rhombohedral AlBN2(11-20) (space group R3m), 5.7 Å film by HSE06@PBE -> calculated band gap Eg 3.90 eV